Calculated properties

1. gaseous Ge(OMe), name: methoxogermanium: binary-encounter-Bethe (BEB) theory on G0W0 levels//ωB97X-D3(BJ) (remark: not checked against measurements) electron-impact total ionization cross section (TICS) at 8 eV 0.258 Å², electron-impact total ionization cross section (TICS) at 10 eV 0.733 Å², electron-impact total ionization cross section (TICS) at 12 eV 1.28 Å², electron-impact total ionization cross section (TICS) at 15 eV 2.32 Å², electron-impact total ionization cross section (TICS) at 20 eV 4.19 Å², electron-impact total ionization cross section (TICS) at 30 eV 6.69 Å²
2. dimerized Ge(100)-(2×1) slab with one Ge–SH and one Ge–H bond per dimer (all Ge–SH on the same side of the row), band of the antisymmetric deformation of CH3 bonded to Si (6 modes per cell) at the reacting site after the step S-H* + SiMe3(NMe2) → S-SiMe3* + HNMe2, 1.3 nm² surface cell: r2SCAN+rVV10 (remark: the product may have lower forms) intensity-weighted band centre (harmonic) 1434 cm^-1, harmonic wavenumber ν̃ of the deuterated analogue (D instead of H) 1035 cm^-1
3. gas-phase protonolysis TS for W(CH3)6 + N2H4 → W(NH2NH)(CH3)5 + CH4, singlet-state reaction: ωB97X-D3(BJ) imaginary frequency ν‡ (absolute value) 1216 cm^-1, W···H separation in the additional bonding contact between the reactants 2.00 Å, W-H Mayer bond order (extra bond between the reactants) 0.18, sum of Hirshfeld atomic charges Σq over the fragment from reactant 1 -0.28 e
4. deposition of MoSi2(s) from MoBr4(g) and 12 SiHCl3(g), releasing 4 SiBrCl3(g), 6 SiCl4(g) and 6 H2(g): ωB97M-V with measured sublimation enthalpies and rev-vdW-DF2's formation energy of the solid (remark: this method missed its lab check) reaction enthalpy at 298 K -4.53 eV
5. free-standing (100) slab of polar orthorhombic (Pca21) ZrO2 with 6 cation layers, polar axis along c, 1×2 supercell, clean surfaces, 2 Lu substituting for Zr in the second cation layer, 1 O vacancy, both per 51 Å² supercell: r2SCAN+rVV10 (remark: not checked against measurements; the doped film is only metastable; the k-mesh can miss a band edge; 4f levels left out) vacuum level on the side nearer the dopants minus the valence band edge energy 7.24 eV, ionization energy (IE) on the side opposite the dopants 7.58 eV, electron affinity χ on the dopant side 3.45 eV, electron affinity of the far surface 3.79 eV, theoretical band gap Eg (counting any surface states) 3.80 eV
6. a-InGaZnO4 terminated by OH at an areal density of 6.9 nm⁻², band of the bend of OH bonded to Ga (the higher in wavenumber of 2 such; one mode per cell) at the reacting site before the step O-H* + TiCl4 → O-TiCl3* + HCl, 1.2 nm² surface cell: PBEsol (remark: not checked against measurements; one small patch, and a learned potential made the glass; rough, from few k-points) IIR per cell (in-plane, x + y) 97 km/mol
7. 2H-WSe2:Br (P63/mmc, [Br] = 6.7×10²⁰ cm⁻³, 2.08% of Se sites), layered bulk crystal, periodic neutral dopants, pristine r2SCAN+rVV10 cell, no SOC: LAK on r2SCAN+rVV10 geometries (remark: the same calculation in HSE06 missed its lab check; the sampled k-points may miss some valleys) electron optical mass in the jellium-doped pure host at equal carrier density 0.567 m₀, unscreened Drude plasma energy with the dopants replaced by jellium at the same free-electron density 1.28 eV
8. 3C-SiC (No. 216), Cr-for-C substitution (Cr_C), +2 charge state with 2 unpaired electrons, Cr displaced to an interstitial-like position next to a vacancy: PBEsol (partly with r2SCAN force constants) + T-matrix (remark: not checked against measurements; the defect's scattering is probably a little low; a charged defect's resonance can depend on the cell's size; leaves out scattering by the defect's spin or reorientation; from a small supercell, whose images affect the defect strongly; the force constants are rough; sensitive to a small gap between the defect's levels) frequency of the lowest phonon-scattering resonance, sharp or broad, determined from scattering phase shifts 3.1 THz
9. a-HfO2 with 6.7 OH per nm², modified by swapping OH for Cl at 1.7 per nm², recoil ejection of Hf from the surface, kick along the outward normal to the Hf atom, which has 6 Hf-O and 1 Hf-Cl bonds to the surface and lies 3.57 Å below the highest atom, 1.19 nm² cell at 0 K, one trajectory after a recoil of 12.68 eV, the departing fragment being the kicked atoms with any ligands that hung on them, less any that have broken away: r2SCAN molecular dynamics (remark: may be off, as the trajectory didn't conserve energy well; a learned potential made the glass) spin moment integrated in the departing fragment's atomic spheres at 14.8 fs 0.00 μ_B, spin moment integrated in the departing fragment's atomic spheres at 31.3 fs 0.00 μ_B, spin moment integrated in the departing fragment's atomic spheres at 53.8 fs 0.00 μ_B, spin moment integrated in the departing fragment's atomic spheres at 89.8 fs 0.00 μ_B, spin moment integrated in the departing fragment's atomic spheres at 151.3 fs 0.00 μ_B, spin moment integrated in the departing fragment's atomic spheres at 238.3 fs 0.00 μ_B
10. rutile GeO2 (No. 136), vacancy–vacancy defect pair (V_O–V_O), charge +1, spin 1/2, about C2h symmetry, nucleus: Ge with 4 O at 1.86 to 1.97 Å, with the most spin, mean of 2 alike: r2SCAN on HSE06 geometries nuclear quadrupole coupling constant CQ of ⁷³Ge 54.7 MHz, Voronoi spin population of the atom 0.258 electrons
11. corundum (Al2O3), Ga–O defect pair (Ga_Al–O_i), charge -1, spin 1/2, about C1 symmetry, nucleus: Al with 6 O at 1.83 to 2.05 Å, 1.85 Å from the atom with the most spin: PBEsol on HSE06 geometries (remark: this charge is never the stable one) aluminum-27 nuclear quadrupole coupling eQV_zz/h -7.45 MHz, Voronoi spin population of the atom -0.003 electrons
12. one additional O atom incorporated in an amorphous TiB2 matrix, in one cell, at the highest saddle of the easiest endless path, with nearby atoms B 1.45, Ti 1.95, Ti 2.06, Ti 2.43 Å away: r²SCAN (remark: a learned potential made the glass) imaginary vibrational wavenumber of the oxygen atom in a frozen host matrix, lowest of three modes 265 cm^-1, O local vibrational mode (LVM) frequency (middle of three, fixed host) 428 cm^-1, vibrational frequency ν_max of O (highest of 3 modes, fixed host) 723 cm^-1
13. first transition state in the aqueous cleavage of the Si-B bond of SiH2(OH)-BH3⁻ (a cluster model of boron-doped silicon) by HF with H3O⁺, 3 further explicit waters, etchant at 1 mol/L, its parts already together, direct path with no adduct; at this point: H transfer: B3LYP-D4/C-PCM Si–B distance to the leaving group 1.999 Å, imaginary frequency (absolute value) 376 cm^-1
14. MgO(111) covered with bridging OH at 13.1 per square nanometre, band of the bend of OH bonded to three Mg (mixed with the bend of OH bonded to Hf and three Mg; the 3rd highest in wavenumber of 4 such; 3 modes per cell) at the reacting site after the step O-H* + Hf(NMe2)4 → O-Hf(NMe2)3* + HNMe2, 0.9 nm² surface cell: r2SCAN+rVV10 (remark: such values missed their lab check in r2SCAN+rVV10; the product may have lower forms) harmonic frequency ω of the band's lowest-frequency mode 752 cm^-1, max. harmonic freq. in the band 789 cm^-1, band position in the harmonic approximation with the electric vector perpendicular to the surface 782 cm^-1, ν̃_harm for in-plane polarised light 774 cm^-1
15. sinoite (Si2N2O), B–C defect pair (B_Si–C_N), charge -1, spin 1/2, about C1 symmetry, nucleus: B with 1 O at 1.49 Å, 2 N at 1.60 Å and 1 C at 1.63 Å, part of the defect, 1.63 Å from the atom with the most spin: DD-PBE0 on HSE06 geometries ¹¹B Fermi contact term A_iso -23.8 MHz, b(¹¹B) (A∥ = a + 2b) 1.50 MHz, e²qQ/h for ¹¹B -1.00 MHz, Voronoi spin population of the atom -0.003 electrons
16. β-Si3N4(0001) with 6.0 NH2 and 6.0 NH per nm², band of the antisymmetric Si-C stretch of CH3 bonded to Si (mixed with the rock of CH3 bonded to Si; the lower in wavenumber of 2 such; one mode per cell) at the reacting site after the step N-H* + SiMe3(NMe2) → N-SiMe2(NMe2)* + CH4, 1.5 nm² cell: r2SCAN+rVV10 (remark: the product may have lower forms) average bond length for the stretching mode 1.872 Å, longitudinal Cartesian force constant between the bonded atoms 14.3 eV/Å², share of the assigned vibration in the band 49 %